DFT (r2SCAN) predicts that LaSc2 (R-3m) has a states at the Fermi level of 1.30 per eV per atom.
hybrid DFT (HSE06) predicts that Hg2ZnO3 (Cmc21) has a calculated band gap of 0.05 eV.
r2SCAN+rVV10 gives TlAuI6 (P-1) a hole mass (at 9° from [1−1−1]) of 0.60 m_e, a hole mass (at 22° from [110]) of 1.2 m_e and a hole mass (at 22° from [1−11]) of 3.3 m_e.
DFT (r2SCAN) predicts that ScNbRh2Bi2 (Pmn21) has a bulk modulus of 129 GPa.
r2SCAN+U predicts that Cu2SbF8 (C2/m) has a volume of 13.2 Å³ per atom.
r2SCAN+rVV10 gives La5Al4Br4 (I4/mcm) a plasma frequency of 1.69 eV, a rms Fermi velocity of 2.42 ×10⁵ m/s, a resistivity times mean free path of 48.3 ×10⁻¹⁶ Ω m², a lowest plasma frequency of 1.45 eV, a highest plasma frequency of 1.80 eV and a resistivity times mean free path along best axis of 46.4 ×10⁻¹⁶ Ω m².
DFT (r2SCAN) gives Sr2PtZrO6 (Fm-3m) a field gradient Vzz (Sr) of 0.00 ×10²¹ V/m², a field gradient Vzz (Pt) of 0.00 ×10²¹ V/m², a field gradient Vzz (Zr) of 0.00 ×10²¹ V/m², a field gradient Vzz (O) of 9.88 ×10²¹ V/m², a field gradient's asymmetry (O) of 0.00 and a quadrupole coupling size (O) of 6.11 MHz.
DFT (r2SCAN) gives Mg6InSn (P4/mmm) a reflectance (450 nm) of 77 %, a reflectance (550 nm) of 78 %, a reflectance (633 nm) of 77 % and a reflectance (650 nm) of 76 %.
r2SCAN shifted to the HSE06 gap gives FrTaTeO6 (P312) a refractive index at 589 nm (across c) of 1.86 and a refractive index at 589 nm (along c) of 1.76.
DFT (r2SCAN) predicts that Y5Ni2Se2 (Cmce) has a states at the Fermi level per eV per atom of its element (Y 4d) of 0.90, a states at the Fermi level per eV per atom of its element (Ni 3d) of 0.26 and a states at the Fermi level per eV per atom of its element (Se 4p) of 0.071.
DFT (r2SCAN) gives La2Mg17 (P63/mmc) an electrons per atom (filled shells, La 5d) of 3.1, a band centre from the Fermi level (filled shells, La 5d) of -1.15 eV, an electrons per atom (filled shells, La 4f) of 0.1 and a band centre from the Fermi level (filled shells, La 4f) of -0.77 eV.
DFT (r2SCAN) gives CaYCu2Ge2 (P-3m1) a mean Bader basin volume (Ca) of 14.2 Å³, a mean Bader basin volume (Y) of 15.6 Å³, a mean Bader basin volume (Cu) of 18.4 Å³ and a mean Bader basin volume (Ge) of 26.5 Å³.
DFT (r2SCAN) gives LiZnAcF6 (P312) an electron density of states mass of 0.51 m_e, an effective density of conduction states at 300 K of 9.3e+18 per cm³, a distance to the next conduction band of 2.11 eV, a hole mass of 10 m_e, a hole density of states mass of 22 m_e and an effective density of valence states at 300 K of 2.7e+21 per cm³.
r2SCAN shifted to the HSE06 gap + spin-orbit coupling predicts that K5NpS6 (C2/m) has a refractive index at long wavelengths of 2.19, an electronic permittivity of 4.78, a refractive index at 589 nm of 2.30, a birefringence at long wavelengths of 0.018, a birefringence at 589 nm of 0.036 and an onset of direct absorption at 1 per μm of 1.71 eV.
DFT (r2SCAN) predicts that Sr2Ag2Zn3 (C2/m) has a states at the Fermi level per eV per atom of its element (Sr 4d) of 0.75, a states at the Fermi level per eV per atom of its element (Ag 4d) of 0.038 and a states at the Fermi level per eV per atom of its element (Zn 3d) of 0.007.
r2SCAN + spin-orbit coupling predicts that BaCoNiGe2 (I-4m2) has a magnetic anisotropy constant of 0.098 MJ/m³ and a magnetic anisotropy energy of 0.062 meV per magnetic atom.